With r2SCAN shifted to the HSE06 gap, we obtain for La3Ga5SiO14 (P3) a direct absorption onset at α = 1 μm⁻¹ of 5.67 eV, a calculated absorption threshold measured from the band-gap energy of 0.14 eV, a direct absorption onset at α = 10 μm⁻¹ of 6.45 eV, an α at 589 nm (direct transitions only) of 0.00 per μm and an ideal PCE at 0.5 μm absorber thickness (direct transitions only) of 0.0 %.

Calculations on Na₂LaAtO₆ (R3̄, no. 148) with r2SCAN shifted to the HSE06 gap yield a direct absorption onset at α = 1 μm⁻¹ of 3.08 eV, a calculated absorption threshold measured from the band-gap energy of 0.31 eV, a direct absorption onset at α = 10 μm⁻¹ of 3.42 eV, an α at 589 nm (direct transitions only) of 0.00 per μm and an ideal PCE at 0.5 μm absorber thickness (direct transitions only) of 3.3 %.

Calculations on Rb₃As₅O₉ (P31m, no. 157) with r2SCAN shifted to the HSE06 gap yield a direct absorption onset at α = 1 μm⁻¹ of 4.47 eV, a calculated absorption threshold measured from the band-gap energy of 0.12 eV, a direct absorption onset at α = 10 μm⁻¹ of 4.89 eV, an α at 589 nm (direct transitions only) of 0.00 per μm and an ideal PCE at 0.5 μm absorber thickness (direct transitions only) of 0.0 %.

Calculations on Na2CrCl4 (P21/c) with r2SCAN+U shifted to the HSE06 gap yield a direct absorption onset at α = 1 μm⁻¹ of 3.54 eV, a calculated absorption threshold measured from the band-gap energy of 0.05 eV, a direct absorption onset at α = 10 μm⁻¹ of 6.04 eV, an α at 589 nm (direct transitions only) of 0.00 per μm and an ideal PCE at 0.5 μm absorber thickness (direct transitions only) of 0.9 %.

Calculations on B₃N₃Cl₆ (R3, no. 146) with r2SCAN+rVV10 shifted to the HSE06 gap yield a direct absorption onset at α = 1 μm⁻¹ of 5.31 eV, a calculated absorption threshold measured from the band-gap energy of 1.18 eV, a direct absorption onset at α = 10 μm⁻¹ of 6.34 eV, an α at 589 nm (direct transitions only) of 0.00 per μm and an ideal PCE at 0.5 μm absorber thickness (direct transitions only) of 0.0 %.

Calculations on BaBi6O4(AsO4)4 (P-1) with r2SCAN shifted to the HSE06 gap yield a direct absorption onset at α = 1 μm⁻¹ of 4.79 eV, a calculated absorption threshold measured from the band-gap energy of 0.10 eV, a direct absorption onset at α = 10 μm⁻¹ of 4.99 eV, an α at 589 nm (direct transitions only) of 0.00 per μm and an ideal PCE at 0.5 μm absorber thickness (direct transitions only) of 0.0 %.

With r2SCAN+rVV10 shifted to the HSE06 gap, we obtain for CsTl2InCl6 (R-3) a direct absorption onset at α = 1 μm⁻¹ of 5.05 eV, a calculated absorption threshold measured from the band-gap energy of 0.28 eV, a direct absorption onset at α = 10 μm⁻¹ of 5.11 eV, an α at 589 nm (direct transitions only) of 0.00 per μm and an ideal PCE at 0.5 μm absorber thickness (direct transitions only) of 0.0 %.

Calculations on C₁₆H₂₀CaO₁₂P₂ (P1̄, no. 2) with r2SCAN+rVV10 shifted to the HSE06 gap yield a direct absorption onset at α = 1 μm⁻¹ of 4.28 eV, a calculated absorption threshold measured from the band-gap energy of 0.03 eV, a direct absorption onset at α = 10 μm⁻¹ of 4.62 eV, an α at 589 nm (direct transitions only) of 0.00 per μm and an ideal PCE at 0.5 μm absorber thickness (direct transitions only) of 0.0 %.

Calculations on C₁₅H₁₀O₆Zn (P2/c, no. 13) with r2SCAN+rVV10 shifted to the HSE06 gap yield a direct absorption onset at α = 1 μm⁻¹ of 3.65 eV, a calculated absorption threshold measured from the band-gap energy of 0.13 eV, a direct absorption onset at α = 10 μm⁻¹ of 4.07 eV, an α at 589 nm (direct transitions only) of 0.00 per μm and an ideal PCE at 0.5 μm absorber thickness (direct transitions only) of 0.7 %.

Calculations on C₁₈H₁₄N₈ (P1̄, no. 2) with r2SCAN+rVV10 shifted to the HSE06 gap yield a direct absorption onset at α = 1 μm⁻¹ of 4.11 eV, a calculated absorption threshold measured from the band-gap energy of 0.00 eV, a direct absorption onset at α = 10 μm⁻¹ of 4.11 eV, an α at 589 nm (direct transitions only) of 0.00 per μm and an ideal PCE at 0.5 μm absorber thickness (direct transitions only) of 0.0 %.

With r2SCAN+U shifted to the HSE06 gap, we obtain for NaCaMgCrSi₄O₁₂ (C2, no. 5) a direct absorption onset at α = 1 μm⁻¹ of 5.32 eV, a calculated absorption threshold measured from the band-gap energy of 0.19 eV, a direct absorption onset at α = 10 μm⁻¹ of 7.06 eV, an α at 589 nm (direct transitions only) of 0.00 per μm and an ideal PCE at 0.5 μm absorber thickness (direct transitions only) of 0.0 %.

With r2SCAN+rVV10 shifted to the HSE06 gap, we obtain for C₁₂H₁₀B₂N₂O₂ (P2₁/c, no. 14) a direct absorption onset at α = 1 μm⁻¹ of 4.09 eV, a calculated absorption threshold measured from the band-gap energy of 0.00 eV, a direct absorption onset at α = 10 μm⁻¹ of 4.12 eV, an α at 589 nm (direct transitions only) of 0.00 per μm and an ideal PCE at 0.5 μm absorber thickness (direct transitions only) of 0.0 %.

Calculations on C₂₂H₃₂CdN₁₂O₁₀ (P1̄, no. 2) with r2SCAN+rVV10 shifted to the HSE06 gap yield a direct absorption onset at α = 1 μm⁻¹ of 3.85 eV, a calculated absorption threshold measured from the band-gap energy of 0.03 eV, a direct absorption onset at α = 10 μm⁻¹ of 4.46 eV, an α at 589 nm (direct transitions only) of 0.00 per μm and an ideal PCE at 0.5 μm absorber thickness (direct transitions only) of 0.1 %.

With r2SCAN shifted to the HSE06 gap, we obtain for K₂Pb(CO₃)₂ (R3̄m, no. 166) a direct absorption onset at α = 1 μm⁻¹ of 4.85 eV, a calculated absorption threshold measured from the band-gap energy of 0.27 eV, a direct absorption onset at α = 10 μm⁻¹ of 4.93 eV, an α at 589 nm (direct transitions only) of 0.00 per μm and an ideal PCE at 0.5 μm absorber thickness (direct transitions only) of 0.0 %.

With r2SCAN shifted to the HSE06 gap, we obtain for Li2LaPuF8 (I-4) a direct absorption onset at α = 1 μm⁻¹ of 4.23 eV, a calculated absorption threshold measured from the band-gap energy of 0.52 eV, a direct absorption onset at α = 10 μm⁻¹ of 6.93 eV, an α at 589 nm (direct transitions only) of 0.00 per μm and an ideal PCE at 0.5 μm absorber thickness (direct transitions only) of 0.1 %.

Calculations on C4H32N2O20P4Zn (P-1) with r2SCAN+rVV10 shifted to the HSE06 gap yield a direct absorption onset at α = 1 μm⁻¹ of 7.81 eV, a calculated absorption threshold measured from the band-gap energy of 0.61 eV, a direct absorption onset at α = 10 μm⁻¹ of 8.63 eV, an α at 589 nm (direct transitions only) of 0.00 per μm and an ideal PCE at 0.5 μm absorber thickness (direct transitions only) of 0.0 %.

With r2SCAN+U shifted to the HSE06 gap, we obtain for Bi2CoFeO6 (P4mm) a direct absorption onset at α = 1 μm⁻¹ of 3.17 eV, a calculated absorption threshold measured from the band-gap energy of 0.53 eV, a direct absorption onset at α = 10 μm⁻¹ of 3.29 eV, an α at 589 nm (direct transitions only) of 0.00 per μm and an ideal PCE at 0.5 μm absorber thickness (direct transitions only) of 2.5 %.

Calculations on SrMn₂F₆ (P3̄1m, no. 162) with r2SCAN+U shifted to the HSE06 gap yield a direct absorption onset at α = 1 μm⁻¹ of 5.99 eV, a calculated absorption threshold measured from the band-gap energy of 1.33 eV, a direct absorption onset at α = 10 μm⁻¹ of 8.65 eV, an α at 589 nm (direct transitions only) of 0.00 per μm and an ideal PCE at 0.5 μm absorber thickness (direct transitions only) of 0.0 %.

With r2SCAN+U shifted to the HSE06 gap, we obtain for Mg2VO2(BO3) (Pbam) a direct absorption onset at α = 1 μm⁻¹ of 2.96 eV, a calculated absorption threshold measured from the band-gap energy of 0.21 eV, a direct absorption onset at α = 10 μm⁻¹ of 2.99 eV, an α at 589 nm (direct transitions only) of 0.00 per μm and an ideal PCE at 0.5 μm absorber thickness (direct transitions only) of 4.4 %.

Calculations on MgMn2(PO4)2 (C2) with r2SCAN+U shifted to the HSE06 gap yield a direct absorption onset at α = 1 μm⁻¹ of 5.54 eV, a calculated absorption threshold measured from the band-gap energy of 1.36 eV, a direct absorption onset at α = 10 μm⁻¹ of 7.15 eV, an α at 589 nm (direct transitions only) of 0.00 per μm and an ideal PCE at 0.5 μm absorber thickness (direct transitions only) of 0.0 %.

Calculations on strontium carbide (SrC₂) (C2/m, no. 12) with r2SCAN shifted to the HSE06 gap yield a direct absorption onset at α = 1 μm⁻¹ of 4.22 eV, a calculated absorption threshold measured from the band-gap energy of 0.50 eV, a direct absorption onset at α = 10 μm⁻¹ of 4.76 eV, an α at 589 nm (direct transitions only) of 0.00 per μm and an ideal PCE at 0.5 μm absorber thickness (direct transitions only) of 0.0 %.

Calculations on ZnBrCl (Cmc21) with r2SCAN+rVV10 shifted to the HSE06 gap yield a direct absorption onset at α = 1 μm⁻¹ of 5.04 eV, a calculated absorption threshold measured from the band-gap energy of 0.08 eV, a direct absorption onset at α = 10 μm⁻¹ of 5.77 eV, an α at 589 nm (direct transitions only) of 0.00 per μm and an ideal PCE at 0.5 μm absorber thickness (direct transitions only) of 0.0 %.

Calculations on KGeON (Pca2₁, no. 29) with r2SCAN shifted to the HSE06 gap yield a direct absorption onset at α = 1 μm⁻¹ of 4.75 eV, a calculated absorption threshold measured from the band-gap energy of 0.27 eV, a direct absorption onset at α = 10 μm⁻¹ of 5.47 eV, an α at 589 nm (direct transitions only) of 0.00 per μm and an ideal PCE at 0.5 μm absorber thickness (direct transitions only) of 0.0 %.

Calculations on Na₄GaBr₅ (C2/m, no. 12) with r2SCAN+rVV10 shifted to the HSE06 gap yield a direct absorption onset at α = 1 μm⁻¹ of 4.46 eV, a calculated absorption threshold measured from the band-gap energy of 0.21 eV, a direct absorption onset at α = 10 μm⁻¹ of 4.54 eV, an α at 589 nm (direct transitions only) of 0.00 per μm and an ideal PCE at 0.5 μm absorber thickness (direct transitions only) of 0.0 %.

Calculations on NaPaF₅ (C2/c, no. 15) with r2SCAN shifted to the HSE06 gap yield a direct absorption onset at α = 1 μm⁻¹ of 3.64 eV, a calculated absorption threshold measured from the band-gap energy of 0.13 eV, a direct absorption onset at α = 10 μm⁻¹ of 6.14 eV, an α at 589 nm (direct transitions only) of 0.00 per μm and an ideal PCE at 0.5 μm absorber thickness (direct transitions only) of 0.4 %.

Calculations on ordered Ba₁.₅Sr₀.₅GeO₄ (P3̄m1, no. 164) with r2SCAN shifted to the HSE06 gap yield a direct absorption onset at α = 1 μm⁻¹ of 5.95 eV, a calculated absorption threshold measured from the band-gap energy of 0.13 eV, a direct absorption onset at α = 10 μm⁻¹ of 6.59 eV, an α at 589 nm (direct transitions only) of 0.00 per μm and an ideal PCE at 0.5 μm absorber thickness (direct transitions only) of 0.0 %.

Calculations on Ag2Mo3O9(SeO3) (P21/c) with r2SCAN shifted to the HSE06 gap yield a direct absorption onset at α = 1 μm⁻¹ of 2.89 eV, a calculated absorption threshold measured from the band-gap energy of 0.14 eV, a direct absorption onset at α = 10 μm⁻¹ of 3.03 eV, an α at 589 nm (direct transitions only) of 0.00 per μm and an ideal PCE at 0.5 μm absorber thickness (direct transitions only) of 5.9 %.

Calculations on K₂NiRhF₆ (I4/mmm, no. 139) with r2SCAN+U shifted to the HSE06 gap yield a direct absorption onset at α = 1 μm⁻¹ of 3.14 eV, a calculated absorption threshold measured from the band-gap energy of 0.25 eV, a direct absorption onset at α = 10 μm⁻¹ of 5.03 eV, an α at 589 nm (direct transitions only) of 0.00 per μm and an ideal PCE at 0.5 μm absorber thickness (direct transitions only) of 2.8 %.

Calculations on FrTbCdSe₃ (Cmcm, no. 63) with r2SCAN+rVV10 shifted to the HSE06 gap (remark: 4f levels left out) yield a direct absorption onset at α = 1 μm⁻¹ of 3.06 eV, a calculated absorption threshold measured from the band-gap energy of 0.11 eV, a direct absorption onset at α = 10 μm⁻¹ of 3.55 eV, an α at 589 nm (direct transitions only) of 0.00 per μm and an ideal PCE at 0.5 μm absorber thickness (direct transitions only) of 4.0 %.

With r2SCAN+U shifted to the HSE06 gap, we obtain for CaNiO₃ (P6₃mc, no. 186) a direct absorption onset at α = 1 μm⁻¹ of 3.47 eV, a calculated absorption threshold measured from the band-gap energy of 0.53 eV, a direct absorption onset at α = 10 μm⁻¹ of 3.67 eV, an α at 589 nm (direct transitions only) of 0.00 per μm and an ideal PCE at 0.5 μm absorber thickness (direct transitions only) of 1.4 %.

Calculations on NaCd₂AlF₈ (Cmmm, no. 65) with r2SCAN shifted to the HSE06 gap yield a direct absorption onset at α = 1 μm⁻¹ of 6.92 eV, a calculated absorption threshold measured from the band-gap energy of 0.52 eV, a direct absorption onset at α = 10 μm⁻¹ of 7.64 eV, an α at 589 nm (direct transitions only) of 0.00 per μm and an ideal PCE at 0.5 μm absorber thickness (direct transitions only) of 0.0 %.

With r2SCAN shifted to the HSE06 gap, we obtain for AgPaSiO₅ (C2/c, no. 15) a direct absorption onset at α = 1 μm⁻¹ of 4.65 eV, a calculated absorption threshold measured from the band-gap energy of 0.14 eV, a direct absorption onset at α = 10 μm⁻¹ of 5.01 eV, an α at 589 nm (direct transitions only) of 0.00 per μm and an ideal PCE at 0.5 μm absorber thickness (direct transitions only) of 0.0 %.